First-principles data

## luzonite Ga3AlAs4 (space group P-43m, cubic), substitutional Sr impurity at the Ga site (Sr_Ga), ordered alloy
DD-RSH-CAM results
remark: a lower state may be missing; a further charge may be stable; this method missed its lab check
highest stable charge: 0.00 e
lowest stable charge: -1 e

## silicon carbodiimide nitride (Si2CN4) (space group Aea2, orthorhombic), substitutional Ag impurity at the Si site (Ag_Si)
DD-RSH-CAM results
zero phonon line (hole capture at charge -3): 4.35 eV
relaxation energy (hole capture at charge -3): 0.82 eV
mean phonon energy (hole capture at charge -3): 94 meV
lower bound on the Huang Rhys factor (hole capture at charge -3): 8.7
classical barrier to nonradiative capture (hole capture at charge -3): 3.81 eV
emission peak if radiative (hole capture at charge -3): 3.53 eV

## pristine (010) facet of β-phase Ga2O3, N atom (in C2H6N; bonded to 2 C, and to 2 Ga of the surface) of the adsorbed product of the step Hf(NMe2)4 → Hf(NMe2)3* + NMe2*, surface concentration Γ = 0.73 nm⁻²
PBEsol ΔSCF on r²SCAN+rVV10 geometries results
remark: not checked against measurements; the surface is metastable, as it has a lower form; the product may have lower forms
core-level N 1s binding-energy shift (relative to N bonded to 2 C and Hf in gaseous Hf(NMe2)4): 1.91 eV

## CH3CH(CH2)NCCH3* dissociation to CH3C(CH2)NCCH3* + H* on the CoSi2(110) surface exposing both Co and Si
RPBE//rev-vdW-DF2 results
remark: not checked against measurements; the surface itself rearranges
reaction energy (each species adsorbed separately): 0.48 eV

## InGaZnO4 (amorphous, low density, 5.53 g/cm³), O vacancy holding one H (charge 0; as H on metal; the missing O was bonded to 2 In, 1 Ga and 1 Zn; nearest metals Ga at 1.8 Å, In at 2.0 Å, In at 2.5 Å, Zn at 2.6 Å and In at 3.2 Å)
LAK on r²SCAN geometries results
remark: not checked against measurements; a learned potential made the glass; this form is never the stable one in HSE06
standard deviation of the whole ESR pattern from In, Ga and H hyperfine splittings: 450.9 mT
standard deviation of the whole ESR pattern from In, Ga and H hyperfine splittings (without the nucleus that adds most): 11.2 mT
participation ratio of the spin (as a share of a cell of about 170 atoms): 0.039

## amorphous Ga-Zn oxide (Ga:Zn = 1:5), O atom (bonded to 4 Zn; 3.50 Å from the defect) at interstitial H (charge -1; as H on metal; nearest metals Zn at 1.7 Å, Zn at 1.7 Å, Zn at 2.2 Å, Zn at 2.8 Å and Zn at 3.4 Å)
LAK on r²SCAN geometries results
remark: such values missed their lab check; a learned potential made the glass; usually not the lowest form at this charge
quadrupole coupling C_Q of ¹⁷O: -1.45 MHz

## reaction AlH3(N(CH3)3)* → AlH3* + N(CH3)3* on Al-terminated Al3Ti(110) precovered with 10.0 Cl per nm², lateral cell area: 1.4 nm²
r²SCAN+rVV10//rev-vdW-DF2 results
remark: the same calculation in rev-vdW-DF2 missed its lab check on clean surfaces' barriers; the surface itself rearranges; an adsorbed state may be short-lived; it may split as it lands; the layer has a lower arrangement that the search missed; the barrier may be too high, as the path starts above the reactants' lowest state; the saddle has no imaginary mode on a rigid slab; the layer rearranges into a higher form than its reference, and a lower one may exist; may include a further rebuilding of the surface
activation barrier from the adsorbed reactant: 1.97 eV

## elementary step SiH3N(CH3)2* → SiH2N(CH3)2* + H* on NiSi(111) (Ni/Si termination) precovered with 1.9 ethylcyclopentadienyl (EtCp) per nm², lateral cell area: 1.54 nm²
harmonic transition-state theory on rev-vdW-DF2 results
remark: this method missed its lab check on clean surfaces' barriers; the saddle has no imaginary mode on a rigid slab; the saddle is mainly another motion than the bond's breaking; may be too fast, as any rise to the separated fragments isn't counted
log10 of the forward rate constant in s⁻¹ (200 °C): 11.4
log10 of the forward rate constant in s⁻¹ (300 °C): 11.6
log10 of the forward rate constant in s⁻¹ (400 °C): 11.7

## low-cristobalite SiO2 (101) facet terminated by single silanols at 4.9/nm², C atom (in C6H17HfN2S; bonded to 3 H and N; one of 2 alike) of the adsorbed product of the step O-Hf(NEtMe)3* + H2S → O-Hf(NEtMe)2(SH)* + HNEtMe (earlier: Hf(NEtMe)4 binds at O-H and loses NEtMe as HNEtMe), surface concentration Γ = 0.61 nm⁻²
PBEsol ΔSCF on r²SCAN+rVV10 geometries results
remark: its lab check passed, but had no case like this; the product may have lower forms
core-level C 1s binding energy (from the vacuum level of the adsorbate-free surface, calibrated to one measured line): 290.58 eV

## carbon out-diffusion at the Si-terminated C49-TiSi2(021) surface, axes a < c < b, 1.2 C atoms/nm², from its most stable site up to 2.37 Å deep to that on the surface
rev-vdW-DF2 results
remark: not checked against measurements; the real surface would probably be partly covered by its own adatoms
overall barrier (without zero-point energy): 0.68 eV
zero-point correction to the barrier: -0.05 eV
rate prefactor (300 °C): 9.6e+12 s⁻¹

## HfF4 (100), ligand transfer F* + AlCl(CH3)2 → CH3* + AlFCl(CH3), which hands CH3 to a top Hf atom (originally bonded to 6 F; already with 2 CH3 in place of as many F), A = 1.52 nm² per surface cell
HSE06-D3(BJ)//r²SCAN+rVV10 results
remark: not checked against measurements; other bonds change too; the product has a lower form
reaction energy (from the separated reactants to the separated products): 1.69 eV
desorption energy of the gaseous product: 2.21 eV

## bare Cu(100) substrate, ordered monolayer of the amine C6H7N (R-NH2 → RNH2*, R = phenyl), 2-molecule cell, 5.26 molecules/nm²
rev-vdW-DF2 results
remark: this kind of calculation missed its lab check; such changes were mostly too negative; not every molecule is bonded to the surface
change in work function on coating: -1.57 eV

## CHNH2(ads) → NH2(ads) + CH(ads) on NiAl(100) with Al termination
r²SCAN+rVV10//rev-vdW-DF2 results
remark: the same calculation in rev-vdW-DF2 missed its lab check
activation barrier from the adsorbed reactant: 0.94 eV

## (0001) face of wurtzite-structure ZnO after hydroxylation, carrying 5.6 OH bridges per nm², Sn atom (in C3H10NOSn; bonded to O, C and N, and to 2 O of the surface) of the adsorbed product of the step O-SnMe(NMe2)2* + H2O → O-SnMe(NMe2)(OH)* + HNMe2 (earlier: SnMe(NMe2)3 binds at O-H and loses NMe2 as HNMe2), surface concentration Γ = 0.92 nm⁻²
r²SCAN ΔSCF on r²SCAN+rVV10 geometries results
remark: not checked against measurements; the slab has an unscreened polarization field; the product may have lower forms
core-level Sn 3d5/2 binding-energy shift (relative to Sn bonded to 3 N and C in gaseous SnMe(NMe2)3): -2.00 eV
initial-state part of the Sn 3d5/2 shift (relative to Sn bonded to 3 N and C in gaseous SnMe(NMe2)3): -1.08 eV
final-state (screening) part of the Sn 3d5/2 shift (relative to Sn bonded to 3 N and C in gaseous SnMe(NMe2)3): -0.92 eV

## (100) surface of β-ZrF4, ligand transfer F* + HBr → Br* + HF, which hands Br to a top Zr atom (originally bonded to 6 F), A = 1.54 nm² per surface cell
ωB97M-V//r²SCAN+rVV10 results
remark: r2SCAN+rVV10 missed its lab check on barriers; a barrierless path may exist; a more strongly bound state lies off this path
overall barrier (largest rise from any state to a later one, desorption included): 0.85 eV

## bixbyite indium oxide, substitutional Mo impurity at the In site next to interstitial O (Mo_In–O_i), charge 0, C1 symmetry, atom: the defect's O, with 1 Mo, 2 In and 4 O as neighbours
r2SCAN results
single-atom (Einstein) wavenumber (stiffest axis, with all other atoms held): 711 cm-1
single-atom (Einstein) wavenumber (middle axis, with all other atoms held): 517 cm-1
single-atom (Einstein) wavenumber (softest axis, with all other atoms held): 268 cm-1